DFT results

BaTiN2 (Cmce), (010) surface | DFT-r2SCAN | molecular H$_{2}$ adsorption energy (DFT, r2SCAN) -0.12 eV